r2SCAN run on Be2TiO4 in Cmce finished: elastic shear modulus = 142 GPa, Young's modulus = 353 GPa
HSE06 run on NaTaWSi4O14 in Pc finished: computed minimum direct band gap = 4.43 eV
r2SCANh run on ZnP2 in P41212 finished: high-frequency relative permittivity = 8.41, frequency of the softest optical mode at the Brillouin-zone center = 60 cm-1, max. Gamma-point phonon frequency (incl. LO/TO splitting) = 491 cm-1
r2SCAN run on (001) BeGeP2 surface in Pmma finished: surface energy σ = 1.04 J/m^2
r2SCAN run on AgCrP2S6 in R3 finished: magnetic moment = 0.30 μ_B/atom
HSE06 run on Ca3Al2Sb4 in Pnnm finished: average volume per atom = 29.3 A^3/atom
r2SCAN run on Pt5SbSe3 in Pc finished: formation energy per atom = -0.36 eV per atom
r2SCAN run on BaSeO3 in R3m (remark: without LO-TO splitting) finished: maximum zone-center phonon frequency (no LO-TO splitting) = 752 cm-1